Q: What does r2SCAN meta-GGA give for Ni4Co3W (space group I4/mmm, tetragonal)?
A: The reflectance (450 nm) is 65 %, the reflectance (550 nm) is 66 %, the reflectance (633 nm) is 68 % and the reflectance (650 nm) is 68 %.

Q: What does r2SCAN+rVV10 give for Na4PmTm3Te8 (space group R-3m)?
A: The hole mass (in the ab plane) is 0.36 m_e and the hole mass (along c) is 2.5 m_e.